gaseous LaMe, name: methyllanthanum | CCSD(T)//ωB97X-D3(BJ) (remark: not checked against measurements) | adiabatic IE: 5.56 eV | electron affinity at the fixed neutral geometry: 0.58 eV | adiabatic electron affinity E_ea: 0.65 eV | negative-ion vertical detachment energy: 0.73 eV